ScIr3B2 (#191); PET-OMat-S (machine-learned potential); atomic volume 13.1 Å³/atom
Ba2ZrNbO6 (P4/mmm), 1 + 1 superlattice; DFT-PBEsol; ΔHf -3.16 eV/atom
Rh3Sn (#221); PET-OMAD-S (machine-learned potential); G_Hill 91.37 GPa; polycrystalline Young's modulus (Hill) 240.7 GPa; elastic stiffness constant C11 295.4 GPa; elastic stiffness constant C12 181.9 GPa; elastic stiffness constant C44 125.7 GPa; Poisson's ratio νH in the Hill approximation 0.317
NbSe (P-6m2); SOGGA; density of electronic states g(E) within roughly 0.4 eV on either side of the Fermi level 0.641 states/eV per atom